{"formula": "model 3 of the (Si2O)≡Si• dangling bond near the Si(001)/SiO2 interface", "case": "0.7 Å into the Si from interface 2, total charge -1, reaction: Si-H + H in a bond of the channel → bare Si + H2", "xc": "HISS", "remark": "one path at one site in one model; the bonds that change differ from those named; more than one step, with one saddle converged; the same calculation in HSE06 missed its lab check", "energy of the transition state relative to the neutral dangling bond alone, H2 in the gas and an electron at the conduction edge of Si [eV]": 1.19}